First-principles data

| compound | space group | method | μ_0M [T] | spin polarisation P(E_F) [%] |
|---|---|---|---|---|
| I3Ru | R-3 | r²SCAN+rVV10 | 0.089 | -98 |